Simulation summary

r²SCAN predicts that In3Al3As5Sb (space group Cm, no. 8) has a hole mass (harmonic mean over directions) of 0.162 m_e.
HISS gives Si9C (space group R3m, no. 160) (remark: doubtful) a calculated smallest direct gap of 0.395 eV.
r²SCAN gives AgAlSiS4 (space group I-4) a hole mass (harmonic mean over directions) of 1.039 m_e.
r²SCAN predicts that Ti3SeS (space group Cmcm) has an energy of formation of -1.17 eV/atom.
HSE06 predicts that MgAgZn2 (space group P4/mmm, no. 123) (with the lattice vectors of MgPdZn2) has a lowest optical phonon at the zone centre (negative if imaginary) of 116.0 cm⁻¹.
PET-OMat-S (machine-learned potential) gives Cu5Ga (space group Cmmm, no. 65) ((001) biaxial strain, ε = +2%) an energy relative to the unstrained cell of 2.868 meV/atom and a mean in-plane stress, positive in tension of 1.759 GPa.
HSE06+BSE predicts that AgAlO2 (space group P63/mmc) (+3% uniaxial strain along [0001]) has a refractive index at 589 nm with excitons of 2.515.
LDA predicts that InB3N4 (space group Cm, no. 8) (remark: doubtful) has a hole mass (harmonic mean over directions) of 0.923 m_e.